With r2SCAN+rVV10, averaged at 300 K, we obtain for BiAgCs₂Br₆ (Fm-3m) an average hole effective mass of 0.41 m0.
Calculations on SrY2S4 (Pnma) with r2SCAN+rVV10, averaged at 300 K yield an average hole effective mass of 0.97 m0.
Calculations on Sc₂C₃N₆ (R-3c) with r2SCAN, averaged at 300 K, over all directions yield an average hole effective mass of 2.48 m0.
Calculations on Cd5Te4Se (P3m1) with r2SCAN+rVV10, without spin-orbit coupling, averaged at 300 K, over all directions yield an average hole effective mass of 0.94 m0.